CsLiTa2O6 (space group Fm-3m) / DFT-PBEsol / electron effective mass m* 0.39 m0
SnPbSi2O8 (space group No. 6) / vdW-DF-cx / electron effective mass m* 0.28 m0
BaHgS2 (space group No. 166) / DFT-PBEsol / electron effective mass m* 0.41 m0
MgSO4 (magnesium sulfate) (space group No. 63), -1% (001) biaxial strain / DFT-PBEsol / electron effective mass m* 0.50 m0
YSeH (space group No. 187) / mBJ+SOC / electron effective mass m* 0.30 m0
AuGaO3 (space group No. 15) / DFT-PBE / electron effective mass m* 0.98 m0
ScGa2AlN4 (space group P3m1) / DFT (r2SCAN) / electron effective mass m* 0.24 m0
ScGe2SbTe5 (space group P3m1) / GLLB-SC / electron effective mass m* 0.58 m0
LiCaInF6 (space group No. 163) / DFT (LDA) / electron effective mass m* 0.65 m0
GaAl2P2As (space group No. 44) / DFT-PBE (remark: doubtful) / electron effective mass m* 0.35 m0
Ga3AlO6 (space group Cm), +1% biaxial strain in the (100) plane / GLLB-SC / electron effective mass m* 0.32 m0
ordered SrZr0.25Ti0.75O3 (space group No. 47), +0.5% (010) biaxial strain / DFT (r2SCAN) / electron effective mass m* 0.67 m0
CdF2 (cadmium fluoride), 2D form / RPBE / electron effective mass m* 0.59 m0
CuInCl4 (space group No. 10) / DFT (LDA) / electron effective mass m* 0.49 m0
Mo2SeTe3 (space group P-6m2), -1% biaxial strain in the (0001) plane / DFT (LDA) (remark: doubtful: the k-points may have missed a band edge, or a crossing of bands) / electron effective mass m* 0.59 m0
hexagonal gadolinium oxide (space group No. 164) / DFT (r2SCAN) (remark: doubtful) / electron effective mass m* 0.74 m0
ordered W0.75Mo0.25S2 (space group No. 44), +0.8% (010) biaxial strain / GFN1-xTB (tight binding) / electron effective mass m* 0.77 m0
ordered In0.5AlGa0.5Se3 (space group No. 146) / DFT (LDA) (remark: doubtful: the gap is so narrow that the bands may be inverted) / electron effective mass m* 0.05 m0
ZrSn2S6 (space group No. 12), -2.25% (001) biaxial strain / rev-vdW-DF2 / electron effective mass m* 0.67 m0
YLuO3 (space group No. 164) / DFT (r2SCAN) / electron effective mass m* 0.84 m0
Mg3ZnO4 (space group C2/m), +4.5% shear strain between [100] and [010] / DFT-PBEsol / electron effective mass m* 0.31 m0
ordered Cd0.5Zn0.5S0.875Se0.125 (space group No. 156) / DFT-PBE / electron effective mass m* 0.14 m0
ordered Hf0.75Zr0.25S2 (space group No. 12), (100) in-plane biaxial strain of +3%, no out-of-plane cell relaxation / PBE+D3(BJ) (remark: doubtful) / electron effective mass m* 0.67 m0
α-chromia, -1% (10-10) biaxial strain / DFT-PBEsol / electron effective mass m* 2.20 m0